DFT results

BEEF-vdW on rev-vdW-DF2 geometries gives an ordered monolayer of the sulfonic acid C8H18O3S (R-SO3H → RSO3* + ½ H2, R = octyl) on bare Ag(111) surface (molecules packed at 4.63 per nm², 1 to a cell) (remark: not checked against measurements) a SAM formation energy per molecule vs the unfunctionalized surface and gas-phase precursor (negative if exothermic) of -0.99 eV and a work function of the unfunctionalized surface of 4.65 eV.